Computed values

| compound | symmetry | case | theory | result |
|---|---|---|---|---|
| stibnite diantimony trisulfide | Pnma | Ru interstitial defect | HSE06 | nearest-neighbor Ru-S distance (charge state +6) 2.17 Å; nearest-neighbor Ru-S distance (charge state +3) 2.42 Å; nearest-neighbor Ru-S distance (charge state +2) 2.44 Å; nearest-neighbor Ru-S distance (charge state -2) 2.30 Å; nearest-neighbor Ru-S distance (charge state -4) 2.25 Å |
| ordered ZnSe<sub>0.25</sub>S<sub>0.75</sub> | P-43m | Zn-site Ru, alloy with ordered site occupancies | DD-RSH-CAM | nearest-neighbor Ru-S distance (charge state -1) 2.42 Å; off-center distance of the Ru dopant, charge state -1 0.07 Å |